First-principles data

When the reaction SiN(CH3)2* → N(CH3)2* + Si* on Mo/Si-terminated tetragonal MoSi2(110) is calculated with rev-vdW-DF2, the N-Si bond length in the transition state (breaking bond) is 2.75 Å, the imaginary frequency of the transition state (magnitude, rigid slab) is 80 cm-1, the net Bader charge of the adsorbate at the transition state is -0.15 e and the ΔZPE‡ (forward) is -0.06 eV.